Task: estimate the PBEsol+D3 result for the (100) surface of MgHg4STe4 [I-4m2] (9.1 Å film).
Answer: computed band-gap energy 0.9 eV

Task: estimate the HISS result for the (010) face of MgHg₂Te₃ [Cc] (20.6-Å-thick slab).
Answer: electron affinity (EA) 4.1 eV

Q: What does DFT (PBEsol) give for the (100) surface of EuCrO4 [I41/amd] (3.6 Å film)?
A: The work function Φ is 4.4 eV.

Task: estimate the DFT (PBEsol) result for the point defect Cl_{O} (next to 1 W) in Ba₂WMoO₈ [I4̄] (on 1 of 16 sublattice sites) (remark: doubtful: differences from other cells or methods may come from unequal k-meshes, smearings or other settings).
Answer: largest on-site spin moment 0.228 μ_B